Relaxed structures from a DFT study of these cases:
- N on Si's site with added H near the interface of SiO2 on Si0.75Ge0.25(001) strained to Si
- N on Si's site near the interface of SiO2 on Si0.75Ge0.25(001) strained to Si

They can include metastable forms and reference structures, such as a clean host or a free molecule. Learned potentials proposed many of the starting structures, and made any amorphous part.

A periodic cell (Ge20H7NO69Si112), relaxed in r2SCAN:
209
Lattice="10.8886 0 0 0 10.8886 0 0.5327 0.1803 30.2467" pbc="T T T"
O 2.832 8.202 0.133
O 8.345 2.719 0.24
Si 1.669 7.115 0.582
Si 3.948 9.328 0.614
Si 1.293 1.292 0.705
Si 4.425 4.124 0.655
Si 7.475 7.382 0.748
Si 9.162 9.108 0.74
Si 7.267 1.579 0.759
Si 9.457 3.786 0.835
Si 2.826 5.427 1.833
Si 5.602 8.213 1.921
Si 2.842 0.046 1.956
Si 8.343 5.531 1.959
Si 0.12 8.214 1.955
Si 5.712 2.78 2.057
Si 8.314 10.86 2.078
Si 0.067 2.619 2.172
Si 4.229 6.782 3.238
Si 4.242 1.404 3.305
Si 1.529 4.077 3.303
Si 1.496 9.558 3.331
Si 7.031 4.158 3.394
Si 9.735 6.807 3.356
Si 6.883 9.556 3.387
Si 9.637 1.281 3.504
Si 2.902 8.176 4.634
Si 2.911 2.765 4.685
Ge 0.175 5.416 4.742
Ge 5.562 5.457 4.725
Si 8.339 8.193 4.679
Si 8.343 2.759 4.767
Ge 0.15 10.826 4.821
Ge 5.54 10.915 4.765
Ge 1.557 1.397 6.114
Si 4.228 4.077 6.133
Ge 1.577 6.831 6.11
Ge 6.989 6.852 6.106
Si 4.193 9.502 6.113
Ge 6.965 1.407 6.155
Si 9.703 4.061 6.155
Si 9.655 9.468 6.172
Si 0.17 2.72 7.52
Si 5.59 2.762 7.527
Si 2.912 5.443 7.518
Si 8.352 5.449 7.478
Si 0.178 8.157 7.518
Si 5.59 8.196 7.49
Si 2.883 10.879 7.493
Si 8.322 10.867 7.513
Si 4.214 1.381 8.836
Si 7.001 4.108 8.848
Si 9.689 1.339 8.853
Si 1.548 4.064 8.861
Si 4.272 6.824 8.869
Si 9.695 6.803 8.851
Si 1.568 9.505 8.875
Si 6.943 9.529 8.879
Si 2.917 2.736 10.238
Si 8.365 2.749 10.184
Ge 11.055 5.417 10.229
Si 8.322 8.15 10.2
Ge 11.04 10.831 10.243
Ge 5.528 10.899 10.245
Ge 5.633 5.45 10.265
Si 2.98 8.202 10.265
Ge 1.581 1.326 11.622
Ge 6.904 1.477 11.572
Si 9.696 4.043 11.612
Si 4.263 4.077 11.643
Ge 1.599 6.808 11.602
Si 9.659 9.439 11.604
Ge 7.042 6.806 11.712
Si 4.295 9.531 11.762
Si 8.302 10.947 12.803
Si 0.239 2.754 12.94
Si 3.008 5.482 13.017
Si 10.962 7.993 12.952
Si 5.58 2.792 13.098
Si 8.398 5.354 13.053
Si 5.802 8.275 13.148
Si 2.837 10.833 13.117
Si 9.6 1.437 14.109
Si 1.643 4.06 14.297
Si 1.318 9.399 14.318
Si 4.235 1.367 14.421
Si 9.648 6.713 14.435
Si 4.327 6.941 14.385
Si 6.977 4.137 14.5
Si 7.207 9.782 14.488
H 9.119 8.453 15.229
Si 10.407 10.554 15.337
N 8.865 9.469 15.585
Si 8.298 2.575 15.694
Ge 11.084 5.292 15.7
Si 2.737 8.117 15.685
Si 2.969 2.808 15.782
Ge 5.78 5.766 15.9
Ge 5.555 10.891 15.88
O 10.869 0.239 16.796
O 2.033 1.944 16.849
Si 10.029 3.526 16.904
Si 4.127 4.491 17.061
Si 1.734 6.472 17.051
Si 3.888 9.585 17.056
Si 7.184 1.095 17.212
Si 8.454 9.183 17.319
Si 0.505 1.687 17.361
O 2.927 5.481 17.604
Ge 6.879 7.347 17.663
H 2.979 10.599 17.653
O 8.03 10.688 17.809
O 9.772 8.72 18.156
H 9.602 3.946 18.254
O 4.881 3.86 18.358
O 0.998 7.123 18.353
O 6.771 2.015 18.489
Si 5.148 8.575 18.71
O 0.454 1.465 18.949
Si 6.211 3.385 19.139
Si 10.509 7.568 19.055
O 7.384 4.509 19.151
O 9.515 6.287 19.199
Si 7.913 6.03 19.428
O 5.728 9.881 19.541
O 4.498 7.581 19.845
Si 10.87 1.28 20.462
O 10.916 8.18 20.49
O 5.737 3.091 20.64
O 9.254 1.157 20.697
O 7.714 6.333 21.021
O 0.62 10.766 20.989
Si 5.521 10.417 21.057
O 4.529 0.792 21.153
O 0.508 2.584 21.226
O 3.148 2.979 21.296
Si 4.61 2.362 21.537
Si 4.444 7.68 21.465
Si 10.834 9.401 21.543
O 6.953 10.904 21.602
Si 8.523 0.236 21.829
O 1.497 4.954 21.8
O 9.257 9.679 21.823
O 2.937 7.276 21.878
O 4.86 9.192 21.899
Si 1.712 3.336 21.972
O 5.454 6.658 22.196
Si 6.955 6.121 22.44
Si 2.268 6.055 22.696
O 6.953 4.556 22.877
O 0.705 9.035 22.909
O 5.129 2.579 23.057
O 8.726 0.936 23.267
O 3.461 5.234 23.418
O 1.604 2.811 23.491
O 7.625 6.983 23.638
O 1.302 6.659 23.836
Si 6.184 3.513 23.859
H 2.107 3.239 24.191
Si 0.602 8.071 24.195
O 9.953 7.784 24.509
Si 8.09 1.201 24.721
O 7.197 2.549 24.663
Si 3.941 5.125 24.948
O 5.374 4.395 24.95
Si 8.528 7.226 24.96
O 7.188 10.796 25.148
O 1.303 8.756 25.461
O 2.791 4.192 25.614
O 4.047 6.594 25.59
O 9.323 1.454 25.736
O 8.704 5.813 25.745
O 7.903 8.352 25.95
O 5.399 8.875 25.985
H 2.845 10.652 26.095
Si 6.861 9.573 26.17
O 0.743 2.715 26.433
Si 2.118 9.502 26.64
Si 4.508 7.7 26.679
Si 10.131 2.254 26.879
Si 2.025 3.578 26.896
O 9.317 3.621 27.22
Si 8.941 5.201 27.226
O 3.183 8.424 27.264
O 3.087 2.623 27.647
O 5.231 4.202 27.675
O 6.931 10.22 27.658
O 1.625 4.828 27.824
O 5.361 6.884 27.804
O 1.074 10.021 27.762
O 10.155 6.041 27.929
O 5.378 1.49 27.964
O 7.566 5.39 28.047
O 10.301 1.214 28.115
Si 4.557 2.846 28.277
Si 5.989 5.487 28.345
Si 6.152 0.272 28.718
Si 0.564 5.567 28.788
Si 11.004 10.803 28.799
O 9.919 9.758 29.407
O 1.359 6.778 29.505
O 5.094 10.23 29.521
H 7.737 7.327 29.558
O 7.219 0.967 29.703
O 10.925 4.479 29.849
O 4.447 3.121 29.87
H 2.357 2.424 29.976
O 5.769 5.391 29.954
O 0.949 0.378 30.1

A periodic cell (Ge20H7NO69Si112, charge +1, net moment 1 μB), relaxed in r2SCAN:
209
Lattice="10.8886 0 0 0 10.8886 0 0.5327 0.1803 30.2467" pbc="T T T"
O 2.831 8.211 0.135
O 8.344 2.728 0.241
Si 4.421 4.13 0.648
Si 1.667 7.123 0.575
Si 3.948 9.337 0.609
Si 1.289 1.298 0.7
Si 7.472 7.389 0.744
Si 9.159 9.113 0.735
Si 7.267 1.586 0.753
Si 9.456 3.796 0.831
Si 2.824 5.435 1.827
Si 5.601 8.221 1.918
Si 2.841 0.056 1.95
Si 8.34 5.54 1.956
Si 0.117 8.223 1.951
Si 5.71 2.787 2.051
Si 8.314 10.867 2.073
Si 0.067 2.629 2.169
Si 4.226 6.791 3.231
Si 4.24 1.414 3.299
Si 1.526 4.088 3.298
Si 1.494 9.568 3.324
Si 7.028 4.166 3.387
Si 9.731 6.817 3.351
Si 6.881 9.565 3.381
Si 9.635 1.289 3.498
Si 2.9 8.186 4.626
Si 2.909 2.776 4.678
Ge 0.171 5.426 4.735
Ge 5.558 5.465 4.718
Si 8.337 8.204 4.676
Ge 5.537 0.036 4.758
Si 8.34 2.768 4.759
Ge 0.148 10.835 4.814
Ge 1.554 1.407 6.106
Ge 6.96 1.417 6.147
Si 4.224 4.088 6.127
Si 9.698 4.072 6.146
Ge 1.573 6.842 6.1
Ge 6.983 6.861 6.099
Si 4.19 9.512 6.105
Si 9.654 9.481 6.168
Si 0.167 2.733 7.511
Si 5.585 2.77 7.519
Si 2.906 5.455 7.51
Si 8.345 5.458 7.469
Si 0.177 8.168 7.511
Si 5.585 8.207 7.483
Si 2.881 10.891 7.484
Si 8.317 10.88 7.507
Si 4.21 1.392 8.83
Si 9.686 1.356 8.845
Si 6.994 4.117 8.839
Si 9.691 6.812 8.838
Si 1.546 4.073 8.853
Si 4.264 6.834 8.861
Si 1.567 9.518 8.867
Si 6.94 9.539 8.87
Si 2.914 2.748 10.234
Si 8.355 2.759 10.178
Ge 11.045 5.426 10.219
Si 8.321 8.159 10.186
Ge 5.527 10.91 10.235
Ge 11.042 10.851 10.231
Ge 5.619 5.454 10.254
Si 2.978 8.218 10.259
Ge 1.579 1.341 11.62
Ge 6.899 1.486 11.567
Si 9.7 4.047 11.604
Si 4.257 4.085 11.642
Ge 1.609 6.797 11.587
Si 9.646 9.467 11.58
Ge 7.026 6.823 11.688
Si 4.294 9.547 11.753
Si 8.298 10.958 12.801
Si 0.23 2.759 12.947
Si 11.006 8.072 12.917
Si 8.338 5.334 13.028
Si 3.004 5.487 13.027
Si 5.577 2.8 13.094
Si 5.785 8.269 13.135
Si 2.85 10.856 13.109
Si 9.596 1.437 14.115
Si 1.642 4.061 14.301
Si 9.826 6.572 14.274
Si 1.357 9.423 14.333
Si 4.241 1.379 14.424
Si 4.329 6.938 14.393
Si 6.962 4.13 14.52
Si 7.188 9.778 14.464
H 9.179 8.481 15.191
Si 10.43 10.558 15.329
N 8.895 9.419 15.566
Si 8.296 2.573 15.7
Si 2.757 8.123 15.701
Si 2.97 2.808 15.797
Ge 11.109 5.274 15.776
Ge 5.778 5.765 15.912
Ge 5.557 10.894 15.882
O 10.866 0.226 16.796
O 2.028 1.933 16.845
Si 10.019 3.501 16.933
Si 4.137 4.482 17.078
Si 1.766 6.493 17.09
Si 3.905 9.591 17.07
Si 7.193 1.085 17.215
Si 8.472 9.148 17.315
Si 0.509 1.667 17.378
O 2.945 5.481 17.623
Ge 6.891 7.326 17.678
H 2.99 10.605 17.66
O 8.057 10.668 17.755
O 9.793 8.695 18.144
H 9.607 3.933 18.282
O 4.906 3.835 18.352
O 1.021 7.126 18.385
O 6.793 1.992 18.499
Si 5.165 8.576 18.721
O 0.463 1.436 18.956
O 7.404 4.49 19.145
Si 10.523 7.563 19.081
Si 6.23 3.365 19.152
O 9.533 6.275 19.201
Si 7.934 6.006 19.445
O 5.755 9.879 19.539
O 4.505 7.58 19.837
Si 10.883 1.274 20.48
O 10.911 8.186 20.507
O 5.75 3.081 20.646
O 9.266 1.151 20.701
O 7.729 6.314 21.028
O 0.633 10.764 21.01
O 4.539 0.788 21.145
Si 5.535 10.416 21.062
O 0.523 2.591 21.213
O 3.16 2.977 21.292
Si 4.617 2.355 21.546
Si 4.45 7.674 21.464
Si 10.843 9.404 21.572
O 6.966 10.905 21.602
Si 8.532 0.242 21.845
O 1.509 4.956 21.795
O 9.266 9.685 21.846
O 2.943 7.274 21.871
O 4.872 9.186 21.891
Si 1.724 3.34 21.972
O 5.463 6.647 22.177
Si 6.959 6.109 22.448
Si 2.277 6.054 22.699
O 6.954 4.545 22.88
O 0.719 9.03 22.929
O 5.137 2.569 23.063
O 8.73 0.955 23.271
O 3.473 5.234 23.416
O 1.611 2.809 23.485
O 7.617 6.979 23.642
O 1.315 6.655 23.84
Si 6.187 3.507 23.871
H 2.103 3.236 24.195
Si 0.604 8.058 24.211
O 9.951 7.762 24.495
Si 8.095 1.203 24.731
O 7.198 2.549 24.678
O 5.375 4.394 24.954
Si 3.943 5.127 24.95
Si 8.527 7.22 24.963
O 7.198 10.792 25.144
O 1.285 8.735 25.489
O 2.789 4.197 25.611
O 4.05 6.597 25.589
O 9.328 1.451 25.745
O 8.695 5.806 25.747
O 7.912 8.352 25.951
O 5.407 8.875 25.98
H 2.835 10.643 26.076
Si 6.868 9.572 26.169
O 0.744 2.721 26.432
Si 2.118 9.498 26.646
Si 4.514 7.703 26.677
Si 10.136 2.257 26.884
Si 2.026 3.583 26.896
O 9.318 3.62 27.228
Si 8.941 5.2 27.229
O 3.192 8.429 27.268
O 3.089 2.626 27.644
O 5.234 4.208 27.677
O 6.935 10.223 27.656
O 1.631 4.832 27.828
O 5.367 6.889 27.803
O 1.09 10.028 27.778
O 10.158 6.044 27.923
O 5.382 1.495 27.963
O 10.31 1.221 28.124
O 7.571 5.392 28.058
Si 4.558 2.85 28.274
Si 5.992 5.492 28.345
Si 6.156 0.276 28.713
Si 0.566 5.574 28.782
Si 11.008 10.806 28.803
O 9.917 9.76 29.404
O 1.357 6.788 29.501
O 5.098 10.237 29.52
H 7.732 7.331 29.555
O 7.221 0.969 29.702
O 4.444 3.124 29.869
O 10.928 4.492 29.852
H 2.349 2.424 29.963
O 5.766 5.399 29.955
O 0.937 0.376 30.118

A periodic cell (Ge20H7NO69Si112, charge +2), relaxed in r2SCAN:
209
Lattice="10.8886 0 0 0 10.8886 0 0.5327 0.1803 30.2467" pbc="T T T"
O 2.825 8.212 0.138
O 8.343 2.724 0.246
Si 4.414 4.128 0.63
Si 1.659 7.124 0.559
Si 3.944 9.338 0.595
Si 1.279 1.291 0.681
Si 7.262 1.583 0.74
Si 7.46 7.382 0.731
Si 9.147 9.11 0.717
Si 9.456 3.797 0.82
Si 2.82 5.435 1.825
Si 2.834 0.056 1.943
Si 0.106 8.224 1.947
Si 5.596 8.22 1.915
Si 5.7 2.785 2.046
Si 8.331 5.539 1.952
Si 8.311 10.864 2.072
Si 0.071 2.63 2.162
Si 4.218 6.794 3.221
Si 4.232 1.413 3.289
Si 1.522 4.092 3.291
Si 9.72 6.819 3.346
Si 1.487 9.569 3.31
Si 7.019 4.163 3.375
Si 6.875 9.565 3.374
Si 9.631 1.295 3.484
Si 2.892 8.188 4.629
Si 2.901 2.777 4.679
Ge 0.164 5.428 4.734
Ge 5.553 5.471 4.716
Si 8.328 8.206 4.682
Ge 5.529 0.038 4.756
Si 8.331 2.769 4.762
Ge 0.142 10.836 4.813
Ge 1.548 1.405 6.101
Ge 6.952 1.414 6.143
Si 4.222 4.088 6.118
Si 9.691 4.074 6.142
Ge 1.565 6.843 6.097
Ge 6.973 6.86 6.099
Si 4.185 9.515 6.1
Si 9.649 9.486 6.166
Si 0.157 2.733 7.515
Si 5.576 2.773 7.524
Si 2.902 5.458 7.512
Si 8.339 5.46 7.474
Si 0.173 8.171 7.517
Si 5.574 8.21 7.491
Si 2.877 10.895 7.489
Si 8.31 10.883 7.517
Si 4.207 1.391 8.833
Si 1.548 4.068 8.846
Si 6.99 4.115 8.839
Si 9.686 6.815 8.836
Si 9.683 1.357 8.85
Si 4.26 6.83 8.864
Si 1.569 9.518 8.868
Si 6.934 9.538 8.872
Si 2.908 2.749 10.245
Si 8.349 2.765 10.188
Ge 11.043 5.427 10.222
Si 8.316 8.155 10.195
Ge 5.525 10.912 10.243
Ge 11.039 10.852 10.237
Ge 5.617 5.456 10.262
Si 2.972 8.218 10.273
Ge 1.579 1.335 11.626
Ge 6.901 1.482 11.571
Si 9.707 4.046 11.606
Si 4.261 4.078 11.646
Ge 1.618 6.777 11.587
Si 9.651 9.457 11.583
Ge 7.029 6.817 11.695
Si 4.3 9.541 11.761
Si 8.304 10.956 12.801
Si 10.998 8.052 12.932
Si 0.227 2.756 12.958
Si 8.344 5.338 13.049
Si 3.009 5.484 13.043
Si 5.58 2.796 13.103
Si 5.787 8.261 13.143
Si 2.85 10.852 13.115
Si 9.59 1.437 14.122
Si 1.644 4.055 14.302
Si 9.841 6.553 14.284
Si 1.359 9.412 14.331
Si 4.239 1.377 14.428
Si 4.333 6.935 14.406
Si 6.962 4.126 14.532
Si 7.199 9.775 14.471
H 9.176 8.47 15.186
Si 10.426 10.55 15.323
N 8.885 9.41 15.556
Si 8.294 2.57 15.713
Si 2.757 8.122 15.708
Si 2.968 2.807 15.809
Ge 11.108 5.269 15.795
Ge 5.781 5.764 15.924
Ge 5.554 10.893 15.885
O 10.87 0.211 16.786
O 2.027 1.921 16.843
Si 10.022 3.489 16.944
Si 4.141 4.479 17.089
Si 1.773 6.492 17.103
Si 3.905 9.592 17.076
Si 7.192 1.079 17.225
Si 8.471 9.138 17.315
Si 0.511 1.648 17.382
O 2.951 5.481 17.63
Ge 6.89 7.319 17.687
H 2.988 10.605 17.66
O 8.059 10.66 17.747
O 9.796 8.686 18.132
H 9.62 3.926 18.294
O 4.913 3.824 18.351
O 1.023 7.124 18.391
O 6.794 1.982 18.508
Si 5.164 8.575 18.728
O 0.461 1.408 18.955
O 7.41 4.482 19.139
Si 10.522 7.562 19.085
Si 6.235 3.359 19.161
O 9.535 6.272 19.198
Si 7.939 5.996 19.451
O 5.757 9.879 19.537
O 4.5 7.579 19.836
Si 10.882 1.269 20.485
O 10.906 8.193 20.507
O 9.265 1.148 20.7
O 5.752 3.082 20.652
O 7.729 6.306 21.028
O 0.635 10.766 21.025
O 4.539 0.789 21.139
Si 5.535 10.417 21.063
O 0.524 2.598 21.193
O 3.16 2.979 21.289
Si 4.614 2.354 21.549
Si 4.446 7.674 21.466
Si 10.841 9.404 21.581
O 6.965 10.905 21.601
Si 8.531 0.241 21.847
O 1.508 4.959 21.788
O 2.939 7.276 21.871
O 4.871 9.186 21.888
O 9.264 9.684 21.853
Si 1.721 3.342 21.963
O 5.461 6.646 22.172
Si 6.955 6.105 22.449
Si 2.276 6.053 22.696
O 6.949 4.543 22.882
O 0.717 9.022 22.935
O 5.133 2.564 23.066
O 8.728 0.96 23.271
O 3.474 5.232 23.409
O 1.599 2.808 23.475
O 7.612 6.979 23.639
O 1.319 6.648 23.846
Si 6.183 3.504 23.873
H 2.1 3.225 24.183
Si 0.602 8.048 24.215
O 9.95 7.747 24.499
Si 8.09 1.202 24.729
O 7.194 2.548 24.684
Si 3.939 5.125 24.943
O 5.371 4.391 24.957
Si 8.522 7.214 24.959
O 7.193 10.789 25.139
O 1.276 8.727 25.498
O 2.784 4.195 25.604
O 4.045 6.593 25.588
O 8.68 5.798 25.745
O 9.32 1.444 25.75
O 7.909 8.346 25.949
O 5.403 8.873 25.975
H 2.828 10.64 26.073
Si 6.865 9.567 26.158
O 0.739 2.717 26.427
Si 2.117 9.493 26.643
Si 4.511 7.701 26.671
Si 10.131 2.255 26.88
Si 2.022 3.579 26.883
O 9.316 3.617 27.235
Si 8.934 5.195 27.223
O 3.192 8.428 27.271
O 3.084 2.622 27.637
O 6.933 10.217 27.65
O 5.23 4.206 27.677
O 1.629 4.824 27.826
O 5.366 6.89 27.801
O 1.096 10.024 27.787
O 10.151 6.043 27.918
O 5.381 1.496 27.961
O 10.311 1.222 28.127
O 7.57 5.386 28.067
Si 4.551 2.848 28.263
Si 5.99 5.492 28.336
Si 6.154 0.273 28.698
Si 0.562 5.573 28.766
Si 11.002 10.802 28.795
O 9.905 9.755 29.393
O 1.353 6.788 29.492
H 7.716 7.325 29.545
O 5.095 10.238 29.514
O 7.218 0.961 29.699
H 2.334 2.404 29.931
O 4.43 3.121 29.864
O 10.927 4.501 29.853
O 5.76 5.4 29.952
O 0.913 0.36 30.133

A periodic cell (Ge20H7NO69Si112, charge -1, net moment 1 μB), relaxed in r2SCAN:
209
Lattice="10.8886 0 0 0 10.8886 0 0.5327 0.1803 30.2467" pbc="T T T"
O 2.818 8.218 0.123
O 8.334 2.728 0.233
Si 1.66 7.128 0.58
Si 3.938 9.34 0.603
Si 1.285 1.315 0.708
Si 4.422 4.126 0.65
Si 7.462 7.397 0.737
Si 9.154 9.118 0.731
Si 7.261 1.587 0.765
Si 9.441 3.8 0.83
Si 2.817 5.434 1.822
Si 2.834 0.06 1.945
Si 8.324 5.544 1.949
Si 5.586 8.224 1.909
Si 0.107 8.224 1.953
Si 5.701 2.786 2.059
Si 8.308 10.866 2.078
Si 0.053 2.638 2.169
Si 4.215 6.795 3.23
Si 4.225 1.415 3.303
Si 1.512 4.095 3.298
Si 9.713 6.818 3.348
Si 1.484 9.575 3.322
Si 7.016 4.171 3.39
Si 6.859 9.567 3.376
Si 9.627 1.294 3.502
Si 2.883 8.188 4.626
Si 2.887 2.776 4.677
Ge 0.149 5.428 4.736
Ge 5.543 5.469 4.72
Si 8.306 8.199 4.666
Ge 5.518 0.033 4.76
Si 8.325 2.77 4.762
Ge 0.141 10.838 4.82
Ge 1.54 1.414 6.121
Ge 6.94 1.418 6.145
Si 4.2 4.09 6.12
Ge 1.546 6.85 6.097
Ge 6.966 6.859 6.11
Si 4.169 9.512 6.111
Si 9.617 9.481 6.144
Si 9.679 4.072 6.154
Si 0.145 2.736 7.526
Si 5.555 2.768 7.51
Si 8.32 5.446 7.486
Si 2.877 5.456 7.499
Si 5.566 8.209 7.49
Si 11.006 8.164 7.49
Si 2.861 10.888 7.499
Si 8.303 10.881 7.498
Si 4.203 1.392 8.842
Si 6.961 4.095 8.847
Si 4.225 6.836 8.849
Si 1.482 9.525 8.833
Si 9.654 1.358 8.853
Si 1.526 4.086 8.862
Si 9.666 6.803 8.854
Si 6.934 9.543 8.866
Si 8.316 2.736 10.204
Si 2.893 2.752 10.235
Ge 5.582 5.447 10.236
Ge 11.025 5.421 10.247
Si 2.871 8.211 10.192
Si 8.303 8.162 10.199
Ge 5.551 10.929 10.241
Ge 10.996 10.853 10.25
Ge 1.532 1.374 11.622
Si 9.652 4.041 11.618
Ge 1.562 6.824 11.62
Si 9.617 9.467 11.619
Si 4.177 9.562 11.608
Ge 6.941 1.432 11.663
Si 4.242 4.078 11.652
Ge 6.968 6.82 11.662
Si 5.571 8.268 12.949
Si 11.035 2.727 12.984
Si 8.341 5.386 13.015
Si 2.954 5.462 13.027
Si 10.958 8.075 12.968
Si 8.232 10.813 12.962
Si 2.877 10.906 13.048
Si 5.58 2.806 13.116
Si 9.62 1.31 14.214
Si 1.554 4.086 14.315
Si 1.444 9.472 14.254
Si 9.571 6.784 14.368
Si 4.301 6.922 14.355
Si 6.96 9.442 14.378
Si 4.224 1.411 14.457
Si 6.992 4.153 14.512
H 9.409 8.667 15.402
Si 10.736 10.602 15.504
Si 8.34 2.583 15.7
Ge 11.019 5.399 15.712
Si 2.772 8.161 15.657
Si 3.025 2.966 15.801
Ge 5.579 10.848 15.808
Ge 5.871 5.879 15.884
N 9.652 9.402 16.081
O 0.459 0.424 16.831
Si 10.052 3.58 16.916
Si 4.173 4.671 17.037
Si 1.7 6.592 17.045
Si 3.943 9.597 17.049
O 2.229 2.308 17.107
Si 7.2 1.098 17.163
Si 0.695 1.893 17.465
Si 8.704 9.275 17.484
O 2.92 5.608 17.576
Ge 7.068 7.422 17.617
H 3.024 10.56 17.717
O 8.11 10.774 17.82
O 4.883 4.002 18.347
H 9.598 3.988 18.26
O 0.96 7.265 18.346
O 6.685 2.049 18.397
Si 5.26 8.565 18.653
O 9.674 8.858 18.746
O 0.508 1.631 19.043
Si 6.199 3.428 19.086
O 7.407 4.518 19.151
Si 10.546 7.578 19.249
O 9.596 6.253 19.28
Si 7.969 6.036 19.418
O 5.792 9.872 19.521
O 4.607 7.546 19.78
Si 10.91 1.244 20.507
O 5.728 3.1 20.589
O 9.292 1.086 20.708
O 11.075 8.017 20.724
O 0.666 10.692 20.929
O 7.747 6.343 21.018
Si 5.568 10.374 21.039
O 4.604 0.769 21.154
O 3.158 2.913 21.308
O 0.515 2.463 21.425
Si 4.48 7.636 21.391
Si 4.647 2.344 21.511
Si 10.925 9.363 21.612
O 7.005 10.8 21.629
Si 8.571 0.167 21.842
O 1.509 4.876 21.85
O 2.97 7.201 21.774
O 4.858 9.153 21.851
O 9.343 9.632 21.885
Si 1.753 3.264 22.05
O 5.471 6.631 22.173
Si 6.98 6.121 22.42
Si 2.299 6.029 22.66
O 6.997 4.558 22.87
O 5.18 2.58 23.028
O 0.788 9.135 23.025
O 8.751 0.911 23.264
O 3.497 5.239 23.414
O 1.744 2.771 23.583
O 7.612 6.992 23.639
Si 6.221 3.515 23.84
O 1.363 6.686 23.797
H 2.244 3.252 24.249
Si 0.636 8.063 24.218
O 9.977 7.732 24.447
Si 8.123 1.205 24.71
O 7.234 2.556 24.652
O 5.404 4.389 24.937
Si 3.982 5.143 24.938
Si 8.546 7.226 24.936
O 7.215 10.813 25.164
O 2.828 4.239 25.638
O 4.1 6.613 25.576
O 1.263 8.649 25.571
O 9.363 1.462 25.719
O 8.701 5.816 25.738
O 7.962 8.373 25.933
O 5.448 8.879 25.99
H 2.816 10.598 26.031
Si 6.906 9.58 26.174
O 0.769 2.744 26.433
Si 4.554 7.706 26.679
Si 2.127 9.468 26.662
Si 10.161 2.264 26.867
Si 2.054 3.598 26.901
O 9.332 3.622 27.207
Si 8.958 5.203 27.213
O 3.234 8.429 27.278
O 3.115 2.623 27.629
O 5.266 4.199 27.67
O 6.965 10.217 27.668
O 5.399 6.882 27.802
O 1.129 10.033 27.804
O 1.656 4.828 27.855
O 10.183 6.044 27.895
O 5.4 1.487 27.952
O 10.331 1.217 28.098
O 7.597 5.386 28.058
Si 4.581 2.844 28.268
Si 6.018 5.482 28.348
Si 6.166 0.268 28.716
Si 0.571 5.575 28.786
Si 11.019 10.811 28.806
O 9.922 9.766 29.394
O 1.349 6.796 29.5
H 7.725 7.346 29.545
O 5.095 10.23 29.504
O 7.218 0.967 29.71
O 10.906 4.496 29.84
O 4.455 3.121 29.858
H 2.344 2.435 29.962
O 5.78 5.387 29.953
O 0.927 0.397 30.123
